Calculated properties

We ran r2SCAN ΔSCF on r2SCAN+rVV10 geometries on a C atom (in C3H8HfN; bonded to 2 H, N and C) of the adsorbed product of the step O-H* + (O)2Hf(NEtMe)2* → (O)3Hf(NEtMe)* + HNEtMe (earlier: Hf(NEtMe)4 binds at O-H and loses NEtMe as HNEtMe, then the grafted group loses NEtMe as HNEtMe to another O-H) on (-111)-oriented monoclinic HfO2 after surface hydroxylation (2.3 × 10¹⁴ terminal and 2.3 × 10¹⁴ bridging OH groups/cm²) (at a coverage of 0.76/nm²) (remark: not checked against measurements; the product may have lower forms) and found that its XPS chemical shift of C 1s vs. C bonded to 2 H, N and C in Hf(NEtMe)4(g) is 0.02 eV, its initial-state part of the C 1s shift (relative to C bonded to 2 H, N and C in gaseous Hf(NEtMe)4) is 0.71 eV and its final-state (screening) part of the C 1s shift (relative to C bonded to 2 H, N and C in gaseous Hf(NEtMe)4) is -0.69 eV.

We ran r2SCAN ΔSCF on r2SCAN+rVV10 geometries on a C atom (in C7H12NOZr; bonded to 3 H and N; one of 2 alike) of the adsorbed product of the step O-Zr(C5H5)(NMe2)2* + H2O → O-Zr(C5H5)(NMe2)(OH)* + HNMe2 (earlier: ZrCp(NMe2)3 binds at O-H and loses NMe2 as HNMe2) on α-cristobalite SiO2 (101) with silanol number αOH = 4.9 nm⁻² (single silanols) (at a coverage of 0.61/nm²) (remark: not checked against measurements; the product may have lower forms) and found that its C 1s core-level shift relative to C bonded to 3 H and N in gas-phase ZrCp(NMe2)3 is 0.20 eV, its initial-state part of the C 1s shift (relative to C bonded to 3 H and N in gaseous ZrCp(NMe2)3) is 0.68 eV and its final-state (screening) part of the C 1s shift (relative to C bonded to 3 H and N in gaseous ZrCp(NMe2)3) is -0.48 eV.

When a C atom (in C2H4O; bonded to 3 H and C) of reacted MeCHO (inserted into a surface Si-Si bond) on Si(100)-(2×1) with every dimer capped by one OH and one H, the OH groups aligned on one side of the row (at a coverage of 0.85/nm²) is calculated with r2SCAN ΔSCF on r2SCAN+rVV10 geometries (remark: not checked against measurements; other products may be lower), the core-level C 1s binding-energy shift (relative to C bonded to 3 H and C in gaseous MeCHO) is -2.12 eV, the initial-state part of the C 1s shift (relative to C bonded to 3 H and C in gaseous MeCHO) is -0.30 eV and the final-state (screening) part of the C 1s shift (relative to C bonded to 3 H and C in gaseous MeCHO) is -1.82 eV.

When a C atom (in C2H6N; bonded to 3 H and N; one of 2 alike) of reacted Ti(NMe2)4 (split into C6H18N3Ti (on O and Zn) and C2H6N (on Ga)) on bare a-InGaZnO4 (at a coverage of 0.86/nm²) is calculated with PBEsol ΔSCF on r2SCAN+rVV10 geometries (remark: not checked against measurements; one small patch, and a learned potential made the glass; other products may be lower), the ΔBE(C 1s) vs. C bonded to 3 H and N in Ti(NMe2)4(g) is 0.19 eV.

When a C atom (bonded to 3 H and C; one of 3 alike) of intact adsorbed NEt3 on Ru(0001), with a quarter layer of O in hcp hollows (2×2) (coverage 0.99 per nm²) is calculated with RPBE ΔSCF on r2SCAN+rVV10 geometries (remark: not checked against measurements; the hole is probably overscreened in this small cell), the core-level C 1s binding-energy shift (relative to C bonded to 3 H and C in gaseous NEt3, after adding the adsorbate-free surface's work function) is -0.20 eV.

We ran PBEsol ΔSCF on r2SCAN+rVV10 geometries on a C atom (bonded to 3 H and N, and to Ru of the surface; one of 4 alike) of intact adsorbed Ta(NMe2)5 on clean RuAl(110) slab (at a coverage of 1.00/nm²) (remark: not checked against measurements; at best metastable, as a reacted form is lower) and found that its shift in carbon 1s binding energy from that of carbon bonded to 3 H and N in gaseous pentakis(dimethylamino)tantalum, after addition of the adsorbate-free surface's work function is -0.67 eV.

We ran HSE06 ΔSCF on r2SCAN+rVV10 geometries on a C atom (in C2H6N; bonded to 3 H and N; one of 2 alike) of the adsorbed product of the step Hf(NMe2)4 → Hf(NMe2)3* + NMe2* on clean InP(110) slab (at a coverage of 0.68/nm²) (remark: not checked against measurements; the product may have lower forms) and found that its shift of the carbon 1s binding energy from that of carbon bonded to 3 H and one N in tetrakis(dimethylamino)hafnium vapour is -1.46 eV.

When a C atom (in C6H18N3Si; bonded to 3 H and N; one of 6 alike) of reacted SiH(NMe2)3 (split into C6H18N3Si (on Co and Si) and H (on Co)) on CoSi2(111) without adsorbates, its outer trilayer consisting of one Co plane between two Si planes (at a coverage of 0.91/nm²) is calculated with r2SCAN ΔSCF on r2SCAN+rVV10 geometries (remark: not checked against measurements; other products may be lower), the C 1s core-level shift relative to C bonded to 3 H and N in gas-phase SiH(NMe2)3, with the work function of the adsorbate-free surface added is 0.11 eV, the initial-state part of the C 1s shift (relative to C bonded to 3 H and N in gaseous SiH(NMe2)3, after adding the adsorbate-free surface's work function) is 2.26 eV and the final-state (screening) part of the C 1s shift (relative to C bonded to 3 H and N in gaseous SiH(NMe2)3, after adding the adsorbate-free surface's work function) is -2.15 eV.

When a C atom (bonded to 3 Si at 1.78 to 1.79 Å; 2.1 Å from the defect's centre; 3.1 Å into the 4H-SiC from the interface at the C face (000-1) of 4H-SiC) at a Si vacancy (charge -3; spin moment 1 μB; 3.9 Å into the 4H-SiC from the interface at the C face (000-1) of 4H-SiC) in a stack of SiO2 on the polar faces of 4H-SiC (model 4) is calculated with r2SCAN ΔSCF on HSE06 geometries (remark: atoms' shifts narrowly missed their lab check; one small model of the interface; the mean of any spin-split line), the C 1s core-level shift relative to the mean binding energy inside defect-free 4H-SiC is -2.88 eV.

When a C atom (bonded to 2 H, C and Al; one of 3 alike) of intact adsorbed AlEt3 on 4H-SiC(0001) surface with one OH bonded to each topmost Si atom (at a coverage of 1.02/nm²) is calculated with HSE06 ΔSCF on r2SCAN+rVV10 geometries (remark: not checked against measurements; an idealized termination), the XPS chemical shift of C 1s with respect to C bound to 2 H, C and Al in gaseous triethylaluminium is -1.78 eV.

When a C atom (in C7H11HfN; bonded to H, 2 C and Hf; one of 5 alike) of the adsorbed product of the step O-H* + O-Hf(C5H5)(NMe2)2* → (O)2Hf(C5H5)(NMe2)* + HNMe2 (earlier: HfCp(NMe2)3 binds at O-H and loses NMe2 as HNMe2) on hydroxylated monoclinic ZrO2(-111), with 4.5 bridging OH per nm² (coverage 0.75 per nm²) is calculated with PBEsol ΔSCF on r2SCAN+rVV10 geometries (remark: not checked against measurements; the product may have lower forms), the C 1s chemical shift ΔEb against C with H, 2 C and Hf neighbours in HfCp(NMe2)3 vapour is -0.41 eV.

We ran RPBE ΔSCF on r2SCAN+rVV10 geometries on a C atom (bonded to H, 2 C and Ru; one of 9 alike) of intact adsorbed RuCp2 on Ir(111) surface with a 1/4 ML (2×2) oxygen overlayer in fcc hollow sites (at a coverage of 0.98/nm²) (remark: not checked against measurements; partly dissociated, with a bond stretched by over 18%; the hole is probably overscreened in this small cell) and found that its C 1s core-level shift relative to C bonded to H, 2 C and Ru in gas-phase RuCp2 (adsorbate-free surface's work function added) is 0.66 eV.

When a C atom (bonded to 3 H and N; C-N 1.47 Å; one of 5 alike) of intact adsorbed ZrCp(NMe2)3 on pristine α-Al2O3(0001) (at a coverage of 0.73/nm²) is calculated with PBEsol ΔSCF on r2SCAN+rVV10 geometries (remark: not checked against measurements; partly dissociated, with a bond stretched by over 18%; at best metastable, as a reacted form is lower), the C 1s core-level shift relative to C bonded to 3 H and N in gas-phase ZrCp(NMe2)3 is -0.36 eV.

We ran PBEsol ΔSCF on r2SCAN+rVV10 geometries on a C atom (in C5H8O2; bonded to H and 2 C) of reacted acetylacetone (enol) (inserted into a surface Ge-Si bond) on Si0.5Ge0.5(100), with OH on each dimer's Si and H on its Ge, on alternate sides of the row (coverage 0.82 per nm²) (remark: not checked against measurements; one random arrangement of the alloy; other products may be lower) and found that its C 1s CLS vs. gaseous acetylacetone (C site bonded to H and 2 C) is -1.62 eV.

We ran r2SCAN ΔSCF on r2SCAN+rVV10 geometries on a C atom (in C5H5; bonded to H and 2 C, and to W of the surface; C-C 1.47 to 1.48 Å, C-surface W 2.37 Å; one of 2 alike) of the adsorbed product of the step RuCp2 → Ru(C5H5)* + C5H5* on pristine W(110) (at a coverage of 0.88/nm²) (remark: not checked against measurements; the product may have lower forms) and found that its C 1s core-level shift relative to C bonded to H, 2 C and Ru in gas-phase RuCp2 (adsorbate-free surface's work function added) is -1.00 eV, its initial-state part of the C 1s shift (relative to C bonded to H, 2 C and Ru in gaseous RuCp2, after adding the adsorbate-free surface's work function) is 1.58 eV and its final-state (screening) part of the C 1s shift (relative to C bonded to H, 2 C and Ru in gaseous RuCp2, after adding the adsorbate-free surface's work function) is -2.58 eV.

When a C atom (in C4MoO4; bonded to O and Mo, and to 3 Rh of the surface) of reacted Mo(CO)6 (split into C4MoO4 (on Rh) and 2 × CO (on Rh)) on pristine Rh(111) (at a coverage of 1.01/nm²) is calculated with r2SCAN ΔSCF on r2SCAN+rVV10 geometries (remark: not checked against measurements; other products may be lower), the C 1s core-level shift (work function of the adsorbate-free surface added) with respect to C bound to O and Mo in gaseous molybdenum hexacarbonyl is -2.98 eV, the initial-state part of the C 1s shift (relative to C bonded to O and Mo in gaseous hexacarbonylmolybdenum, after adding the adsorbate-free surface's work function) is 0.14 eV and the final-state (screening) part of the C 1s shift (relative to C bonded to O and Mo in gaseous hexacarbonylmolybdenum, after adding the adsorbate-free surface's work function) is -3.12 eV.

When a C atom (bonded to 3 H and C; one of 3 alike) of intact adsorbed GaEt3 on (111) surface of TiN with a full oxygen overlayer where the next nitrogen layer would lie and hydrogen on every third oxygen atom (at a coverage of 1.08/nm²) is calculated with r2SCAN ΔSCF on r2SCAN+rVV10 geometries (remark: not checked against measurements; an idealized termination; the hole is probably overscreened in this small cell), the C 1s CLS (reference: C bonded to 3 H and C in gas-phase Et3Ga, work function φ of the adsorbate-free surface added) is -1.88 eV and the final-state (screening) part of the C 1s shift (relative to C bonded to 3 H and C in gaseous GaEt3, after adding the adsorbate-free surface's work function) is -1.29 eV.

We ran r2SCAN ΔSCF on r2SCAN+rVV10 geometries on a C atom (in C5H7O2; bonded to H and 2 C) of reacted acetylacetone (enol) (split into C5H7O2 (on Mo) and H (on Mo)) on Mo(110), with half a layer of O in threefold hollows (2×1) (coverage 0.89 per nm²) (remark: not checked against measurements; other products may be lower) and found that its core-level C 1s binding-energy shift (relative to C bonded to H and 2 C in gaseous Hacac, after adding the adsorbate-free surface's work function) is -0.79 eV, its initial-state part of the C 1s shift (relative to C bonded to H and 2 C in gaseous Hacac, after adding the adsorbate-free surface's work function) is 1.87 eV and its final-state (screening) part of the C 1s shift (relative to C bonded to H and 2 C in gaseous Hacac, after adding the adsorbate-free surface's work function) is -2.66 eV.

We ran HSE06 ΔSCF on r2SCAN+rVV10 geometries on a C atom (bonded to H, O and 2 C) of intact adsorbed AlMe2(OiPr) on β-Si3N4(0001) termination carrying 6.0 NH2 + 6.0 NH per nm² (at a coverage of 0.67/nm²) (remark: not checked against measurements) and found that its shift in carbon 1s binding energy from that of carbon bonded to H, O and 2 C in an isolated AlMe2(OiPr) molecule is -1.80 eV.

When a C atom (in CH3Al; bonded to 3 H and Al) of reacted AlHMe2 (split into CH4Al (on Ni and Si) and CH3 (on Si)) on bare Pnma-NiSi(010) (shortest cell edge along b) (at a coverage of 0.89/nm²) is calculated with r2SCAN ΔSCF on r2SCAN+rVV10 geometries (remark: not checked against measurements; the thin slab distorts; the surface is metastable, as it has a lower form; other products may be lower), the core-level C 1s binding-energy shift (relative to C bonded to 3 H and Al in gaseous AlHMe2, after adding the adsorbate-free surface's work function) is -2.04 eV, the initial-state part of the C 1s shift (relative to C bonded to 3 H and Al in gaseous AlHMe2, after adding the adsorbate-free surface's work function) is 0.21 eV and the final-state (screening) part of the C 1s shift (relative to C bonded to 3 H and Al in gaseous AlHMe2, after adding the adsorbate-free surface's work function) is -2.25 eV.

When a C atom (in CH3; bonded to 3 H, and to Ga of the surface) of reacted SiMe3(NMe2) (split into C4H12NSi (on Ga and N) and CH3 (on Ga)) on clean GaN(10-10) slab (at a coverage of 1.01/nm²) is calculated with HSE06 ΔSCF on r2SCAN+rVV10 geometries (remark: not checked against measurements; other products may be lower), the C 1s binding energy shift vs. C bound to 3 H and Si in gas-phase DMATMS is -1.08 eV.

We ran r2SCAN ΔSCF on r2SCAN+rVV10 geometries on a C atom (bonded to N and 2 C; 3.8 Å above the adsorbate-free surface's top heavy atom) of intact adsorbed benzotriazole on clean NiAl(110) slab (at a coverage of 1.08/nm²) (remark: not checked against measurements) and found that its core-level C 1s binding-energy shift (relative to C bonded to N and 2 C in gaseous benzotriazole, 1.36, 1.39 and 1.41 Å from its heavy neighbours, after adding the adsorbate-free surface's work function) is -0.58 eV, its initial-state part of the C 1s shift (relative to C bonded to N and 2 C in gaseous benzotriazole, 1.36, 1.39 and 1.41 Å from its heavy neighbours, after adding the adsorbate-free surface's work function) is 1.82 eV and its final-state (screening) part of the C 1s shift (relative to C bonded to N and 2 C in gaseous benzotriazole, 1.36, 1.39 and 1.41 Å from its heavy neighbours, after adding the adsorbate-free surface's work function) is -2.40 eV.

We ran r2SCAN ΔSCF on r2SCAN+rVV10 geometries on a C atom (bonded to 3 H and Al; one of 2 alike) of intact adsorbed AlMe2Cl on (0001) face of AlN with three quarters of its outermost aluminum atoms bound to NH2 and the remainder to NH3 (at a coverage of 1.00/nm²) (remark: not checked against measurements; the slab has an unscreened polarization field) and found that its C 1s XPS chemical shift vs. gas-phase Al(CH3)2Cl (its C bonded to 3 H and Al) is -2.83 eV, its initial-state part of the C 1s shift (relative to C bonded to 3 H and Al in gaseous AlMe2Cl) is -1.74 eV and its final-state (screening) part of the C 1s shift (relative to C bonded to 3 H and Al in gaseous AlMe2Cl) is -1.09 eV.